tetragonal RuNiCaGe₂ (I4̄m2) by MACE-MPA-0 (machine-learned potential) -> average volume per atom 17.6 Å³/atom
monoclinic Gd2O3 (C2/m), La substituting for Gd (site 2 of 3), 1 in 12 by PBEsol -> substitutional energy 0.28 eV
tetragonal Al₂ZnTa (P4/mmm), neutral antisite Ta on the Zn sublattice, periodic cell with 32 atoms by r2SCAN -> average outward displacement of the defect's nearest neighbors 0.000 Å, maximum host-atom displacement Δr_max 0.037 Å
tetragonal RhZr₂Mg (110) (P4mm), 4.6 Å thick film by HSE06 (remark: doubtful) -> electronic DOS in a window of about ±0.2 eV centered on the Fermi energy 0.555 states/eV per atom
orthorhombic HfInAgS₃ (Cmcm) by PET-OMat-S (machine-learned potential) (remark: without LO-TO splitting) -> maximum zone-center phonon frequency (no LO-TO splitting) 360 cm⁻¹
MnPd3Ga2 (P4/mmm) by PBEsol -> lowest ω_opt(Γ) (< 0 if imaginary) 58.77 cm⁻¹
Sn₂AgPd, (112̄0)-oriented slab, ~10 Å thick by PBEsol -> unit-cell edge length a 5.589 Å, lattice parameter b 7.215 Å, average nearest-neighbor distance 2.703 Å, separation of the outermost nuclei along the surface normal 8.322 Å
orthorhombic Th₄N₂Bi₂SO (C222) by PBEsol -> formation energy per atom -1.73 eV per atom
tetragonal Cu₂Pd₅Ti (100) (I4/mmm), 5.9 Å thick film by r2SCAN -> vacuum work function 4.73 eV
triclinic NbO₂ (010) (P1̄), 8.6 Å thick film by PBEsol -> electronic DOS in a window of about ±0.2 eV centered on the Fermi energy 0.262 states/eV per atom
monoclinic Zn₃Ni₄Mn₂ (001) (C2/m), 22.1 Å thick film by PBEsol -> electronic DOS in a window of about ±0.2 eV centered on the Fermi energy 0.575 states/eV per atom, spin polarization ratio near the Fermi energy -5.85 %, largest single-site spin moment (m_max) 3.131 μB
orthorhombic Cd₈S₃O₂SeTe₂ (Pmm2) by PBEsol -> average volume per atom 24.8 Å³/atom
triclinic In₂Cs₄S₅ (P1̄), Cs-site Ba (3-fold site), sublattice concentration 1/16 by r2SCAN -> substitutional energy 0.03 eV
monoclinic AuScBaSe₃ (P2₁/m) by r2SCAN -> formation energy per atom -1.62 eV per atom
triclinic MoTaZr₂C₄ (P1), Ta-site Nb, sublattice concentration 1/4 by r2SCAN+SOC (remark: doubtful: it includes the strain energy of another functional's geometry) -> substitutional energy 0.08 eV
tetragonal Zn₂AuMg₅ (I4/mcm) by rVV10 -> electronic DOS in a window of about ±0.4 eV centered on the Fermi energy 0.310 states/eV per atom